Simulation summary

At the r2SCAN+rVV10 level, SnTl2S2 (space group P2_1/c, No. 14) shows an average Bader charge of Tl of 0.52 e, an average Bader charge of Sn of 0.97 e and an average Bader charge of S of -1.00 e.
According to r2SCAN meta-GGA, Pd2Li6O7 (space group P-1, No. 2) has an average Bader charge of Li of 0.90 e, an average Bader charge of Pd of 1.45 e and an average Bader charge of O of -1.18 e.
At the r2SCAN meta-GGA level, BaSr3Au (space group Pm-3m) shows an average Bader charge of Ba of 0.38 e, an average Bader charge of Sr of 0.71 e and an average Bader charge of Au of -2.51 e.
At the r2SCAN meta-GGA level, TaZrP (space group Pnma, No. 62) shows an average Bader charge of Zr of 1.35 e, an average Bader charge of Ta of 0.43 e and an average Bader charge of P of -1.78 e.
According to r2SCAN+rVV10, SrTlGeCl5 (space group C2/c, No. 15) has an average Bader charge of Tl of 0.76 e, an average Bader charge of Sr of 1.63 e, an average Bader charge of Ge of 1.16 e and an average Bader charge of Cl of -0.71 e.
At the r2SCAN meta-GGA level, cation-ordered orthorhombic TiZnN2 shows an average Bader charge of Zn of 1.13 e, an average Bader charge of Ti of 2.04 e and an average Bader charge of N of -1.59 e.
At the r2SCAN+U level, TaTiSr3O7 (space group Imm2, No. 44) shows an average Bader charge of Sr of 1.60 e, an average Bader charge of Ti of 2.17 e, an average Bader charge of Ta of 2.84 e and an average Bader charge of O of -1.40 e.
At the r2SCAN+U level, CoV3O8 (space group Iba2) shows an average Bader charge of Co of 1.51 e, an average Bader charge of V of 2.27 e and an average Bader charge of O of -1.04 e.
According to r2SCAN meta-GGA, MgZr3P4 (space group P2/c) has an average Bader charge of Mg of 1.69 e, an average Bader charge of Zr of 1.82 e and an average Bader charge of P of -1.78 e.
According to r2SCAN+rVV10, C6H10Cl4N2Pt (space group P2_1/c, No. 14) has an average Bader charge of N of -1.33 e, an average Bader charge of H of 0.08 e, an average Bader charge of Pt of 1.32 e, an average Bader charge of C of 0.37 e and an average Bader charge of Cl of -0.42 e.
According to r2SCAN meta-GGA, LiBaAsF6 (space group P312) has an average Bader charge of Li of 0.92 e, an average Bader charge of Ba of 1.77 e, an average Bader charge of As of 2.03 e and an average Bader charge of F of -0.79 e.
At the r2SCAN meta-GGA level, NbTi2HfC4 (space group P2/m, No. 10) shows an average Bader charge of Hf of 2.02 e, an average Bader charge of Ti of 1.80 e, an average Bader charge of Nb of 1.90 e and an average Bader charge of C of -1.88 e.
According to r2SCAN meta-GGA, Ga2Mg3Sr (space group C2/m, No. 12) has an average Bader charge of Sr of 1.36 e, an average Bader charge of Mg of 1.30 e and an average Bader charge of Ga of -2.63 e.
According to r2SCAN meta-GGA, Pt5Sr2Ge3 (space group Ibam, No. 72) has an average Bader charge of Sr of 1.46 e, an average Bader charge of Pt of -0.86 e and an average Bader charge of Ge of 0.46 e.
According to r2SCAN meta-GGA, low-temperature Sn2Co3 has an average Bader charge of Co of -0.15 e and an average Bader charge of Sn of 0.23 e.
According to r2SCAN+rVV10, Ba12Pt5As (space group C2/m) has an average Bader charge of Ba of 0.88 e, an average Bader charge of Pt of -1.74 e and an average Bader charge of As of -1.84 e.
According to r2SCAN+rVV10, C10H4F2I2N2 (space group C2/c) has an average Bader charge of C of 0.32 e, an average Bader charge of H of 0.08 e, an average Bader charge of N of -1.32 e, an average Bader charge of I of 0.23 e and an average Bader charge of F of -0.70 e.
According to r2SCAN meta-GGA, InTiZr2C (space group P4/mmm, No. 123) has an average Bader charge of Zr of 1.38 e, an average Bader charge of Ti of 1.17 e, an average Bader charge of In of -1.56 e and an average Bader charge of C of -2.36 e.
At the r2SCAN meta-GGA level, Rh3Nb13 (space group Amm2, No. 38) shows an average Bader charge of Nb of 0.29 e and an average Bader charge of Rh of -1.27 e.
At the r2SCAN meta-GGA level, U5Ge4 (space group P6_3/mcm, No. 193) shows an average Bader charge of U of 1.06 e and an average Bader charge of Ge of -1.32 e.
At the r2SCAN meta-GGA level, AuPd4La (space group F-43m, No. 216) shows an average Bader charge of La of 1.65 e, an average Bader charge of Pd of -0.30 e and an average Bader charge of Au of -0.46 e.
At the r2SCAN meta-GGA level, Co6PaSi4 (space group P-6m2, No. 187) shows an average Bader charge of Pa of 1.72 e, an average Bader charge of Co of -0.39 e and an average Bader charge of Si of 0.16 e.
According to r2SCAN meta-GGA, CaIrO3-type MgSiO3 has an average Bader charge of Mg of 1.77 e, an average Bader charge of Si of 3.32 e and an average Bader charge of O of -1.70 e.
At the r2SCAN meta-GGA level, La3Rh8Au (space group R-3m) shows an average Bader charge of La of 1.49 e, an average Bader charge of Rh of -0.45 e and an average Bader charge of Au of -0.82 e.